DFT results

When Zr2PdN (R3m) (on the lattice of Ti2PdN) is calculated with r2SCAN, the resistivity from phonons at 300 K (in the basal plane) is 12.53 μΩ cm, the resistivity from phonons at 300 K (along c) is 58.76 μΩ cm, the electron-phonon coupling constant λ is 0.261 and the electrons' mean free path at 300 K is 9.262 nm. When tetragonal Ti4WIr3 (#139) is calculated with r2SCAN, the resistivity from phonons at 300 K (in the basal plane) is 27.39 μΩ cm, the resistivity from phonons at 300 K (along c) is 49.97 μΩ cm, the electron-phonon coupling constant λ is 0.449 and the electrons' mean free path at 300 K is 5.234 nm. When hexagonal BaAuSi (#187) is calculated with r2SCAN, the resistivity from phonons at 300 K (in the basal plane) is 27.99 μΩ cm, the resistivity from phonons at 300 K (along c) is 365.1 μΩ cm, the electron-phonon coupling constant λ is 0.618 and the electrons' mean free path at 300 K is 4.482 nm. We ran PBEsol on tetragonal Ti3AuAl2 (#123) (lattice parameters set to Ti3CuAl2 values) and found that its resistivity from phonons at 300 K (in the basal plane) is 19.22 μΩ cm, its resistivity from phonons at 300 K (along c) is 40.02 μΩ cm, its electron-phonon coupling constant λ is 0.394 and its electrons' mean free path at 300 K is 4.851 nm. We ran r2SCAN on fcc iridium (#225) (-2.25% strain along [111], no Poisson relaxation) and found that its resistivity from phonons at 300 K (in the basal plane) is 4.214 μΩ cm, its resistivity from phonons at 300 K (along c) is 4.265 μΩ cm, its electron-phonon coupling constant λ is 0.407 and its electrons' mean free path at 300 K is 9.339 nm. Experimentally, unstrained Ir (Fm-3m) has a resistivity of 5.3 μΩ cm (298 K, near room temperature). Experimentally, unstrained Ir (fcc, Fm-3m) has a resistivity of 5.3 μΩ cm (273 K) and an electron–phonon coupling constant of 0.35. When trigonal Hf2Nb2CN3 (#164) is calculated with r2SCAN, the resistivity from phonons at 300 K (in the basal plane) is 64.04 μΩ cm, the resistivity from phonons at 300 K (along c) is 36.80 μΩ cm, the electron-phonon coupling constant λ is 0.458 and the electrons' mean free path at 300 K is 4.162 nm. When TaRu5 (P-62m) is calculated with PBEsol, the resistivity from phonons at 300 K (in the basal plane) is 32.42 μΩ cm, the resistivity from phonons at 300 K (along c) is 23.24 μΩ cm, the electron-phonon coupling constant λ is 0.663 and the electrons' mean free path at 300 K is 2.997 nm. We ran r2SCAN on Ti2AuZn (I4/mmm) (on the lattice of Ti2PdZn) and found that its resistivity from phonons at 300 K (in the basal plane) is 20.97 μΩ cm, its resistivity from phonons at 300 K (along c) is 30.22 μΩ cm, its electron-phonon coupling constant λ is 0.728 and its electrons' mean free path at 300 K is 3.686 nm. We ran PBEsol on trigonal HfNb2Ti3N6 (#149) (lattice parameters set to HfNb2Mo3N6 values) and found that its resistivity from phonons at 300 K (in the basal plane) is 19.68 μΩ cm, its resistivity from phonons at 300 K (along c) is 52.71 μΩ cm, its electron-phonon coupling constant λ is 0.481 and its electrons' mean free path at 300 K is 4.244 nm. When trigonal Pt3Ag2 (#164) is calculated with PBEsol, the resistivity from phonons at 300 K (in the basal plane) is 7.032 μΩ cm, the resistivity from phonons at 300 K (along c) is 14.05 μΩ cm, the electron-phonon coupling constant λ is 0.288 and the electrons' mean free path at 300 K is 9.712 nm. We ran r2SCAN on hexagonal titanium(III) nitride (TiN) (#194) and found that its resistivity from phonons at 300 K (in the basal plane) is 28.34 μΩ cm, its resistivity from phonons at 300 K (along c) is 9.618 μΩ cm, its electron-phonon coupling constant λ is 0.353 and its electrons' mean free path at 300 K is 6.840 nm. Experimentally, TiN (face-centred cubic, Fm-3m) has a resistivity of 21.7 μΩ cm. Experimentally, TiN (fcc, Fm-3m) has a resistivity of 21.7 μΩ cm (293 K). When hexagonal LaCuAl (#189) is calculated with r2SCAN, the resistivity from phonons at 300 K (in the basal plane) is 144.5 μΩ cm, the resistivity from phonons at 300 K (along c) is 75.00 μΩ cm, the electron-phonon coupling constant λ is 0.724 and the electrons' mean free path at 300 K is 3.402 nm. We ran r2SCAN on tetragonal VCuAl2 (#123) and found that its resistivity from phonons at 300 K (in the basal plane) is 9.372 μΩ cm, its resistivity from phonons at 300 K (along c) is 9.184 μΩ cm, its electron-phonon coupling constant λ is 0.119 and its electrons' mean free path at 300 K is 19.67 nm. We ran r2SCAN on tetragonal YTiWIr2 (#119) and found that its resistivity from phonons at 300 K (in the basal plane) is 23.26 μΩ cm, its resistivity from phonons at 300 K (along c) is 35.89 μΩ cm, its electron-phonon coupling constant λ is 0.385 and its electrons' mean free path at 300 K is 6.100 nm. When hexagonal lutetium monoxide (LuO) (#194) (lattice parameters set to ScO values) is calculated with PBEsol, the resistivity from phonons at 300 K (in the basal plane) is 25.11 μΩ cm, the resistivity from phonons at 300 K (along c) is 6.442 μΩ cm, the electron-phonon coupling constant λ is 0.298 and the electrons' mean free path at 300 K is 10.15 nm. When hexagonal Ti6PdAs2 (#189) is calculated with r2SCAN, the resistivity from phonons at 300 K (in the basal plane) is 119.4 μΩ cm, the resistivity from phonons at 300 K (along c) is 31.13 μΩ cm, the electron-phonon coupling constant λ is 0.507 and the electrons' mean free path at 300 K is 2.625 nm. When trigonal BaSi2 (P-3m1) (at 2 GPa) is calculated with PBEsol, the resistivity from phonons at 300 K (in the basal plane) is 21.21 μΩ cm, the resistivity from phonons at 300 K (along c) is 40.11 μΩ cm, the electron-phonon coupling constant λ is 0.425 and the electrons' mean free path at 300 K is 7.856 nm. We ran r2SCAN on trigonal Ta2CuCS2 (#156) and found that its resistivity from phonons at 300 K (in the basal plane) is 36.90 μΩ cm, its resistivity from phonons at 300 K (along c) is 278.3 μΩ cm, its electron-phonon coupling constant λ is 0.576 and its electrons' mean free path at 300 K is 4.043 nm. When tetragonal Ba2Ag (#139) is calculated with r2SCAN, the resistivity from phonons at 300 K (in the basal plane) is 42.94 μΩ cm, the resistivity from phonons at 300 K (along c) is 43.15 μΩ cm, the electron-phonon coupling constant λ is 0.388 and the electrons' mean free path at 300 K is 5.406 nm. We ran PBEsol on hexagonal AuCu3 (#194) and found that its resistivity from phonons at 300 K (in the basal plane) is 4.325 μΩ cm, its resistivity from phonons at 300 K (along c) is 2.640 μΩ cm, its electron-phonon coupling constant λ is 0.178 and its electrons' mean free path at 300 K is 26.18 nm. Experimentally, AuCu3 (Pm-3m) has a resistivity of 4.27 μΩ cm (293 K, atomically ordered). Experimentally, AuCu3 (ordered L1_2, Pm-3m) has a resistivity of 2.9 μΩ cm (298 K, phonon part only, residual resistivity subtracted). Experimentally, AuCu3 (ordered, Pm-3m) has an electron–phonon coupling constant of 0.13 (4.2 K, ordered (annealed) alloy, point-contact lambda derived from spectra, point-contact spectroscopy). When rhombohedral Zr2AlN (#166) is calculated with PBEsol, the resistivity from phonons at 300 K (in the basal plane) is 26.84 μΩ cm, the resistivity from phonons at 300 K (along c) is 28.32 μΩ cm, the electron-phonon coupling constant λ is 0.391 and the electrons' mean free path at 300 K is 7.162 nm. When tetragonal Y2SiTe (#141) (lattice parameters set to Y2SiSe values) is calculated with PBEsol, the resistivity from phonons at 300 K (in the basal plane) is 28.23 μΩ cm, the resistivity from phonons at 300 K (along c) is 26.15 μΩ cm, the electron-phonon coupling constant λ is 0.133 and the electrons' mean free path at 300 K is 18.44 nm. When tetragonal V2Ru3Zn (#123) is calculated with r2SCAN, the resistivity from phonons at 300 K (in the basal plane) is 25.75 μΩ cm, the resistivity from phonons at 300 K (along c) is 145.8 μΩ cm, the electron-phonon coupling constant λ is 0.490 and the electrons' mean free path at 300 K is 12.60 nm. When tetragonal Ca2LaNi (#99) is calculated with r2SCAN, the resistivity from phonons at 300 K (in the basal plane) is 36.13 μΩ cm, the resistivity from phonons at 300 K (along c) is 66.24 μΩ cm, the electron-phonon coupling constant λ is 0.338 and the electrons' mean free path at 300 K is 5.996 nm.